Calculated properties

r2SCAN gives MgZr$_7$O$_{15}$ (P$\bar{1}$) an atomic volume of 11.6 Å3/atom.
r2SCAN+rVV10 predicts that the (10$\bar{1}$7) facet of Te$_4$I (R$\bar{3}$m) (remark: perhaps lowered by a distortion) has an E$_{surf}$ of 0.19 J/m^2.